| Formula | Symmetry | Method | Magnetic moment [μB per atom] |
|---|---|---|---|
| TiTc2Ga | Fm-3m | LDA | 0.0 |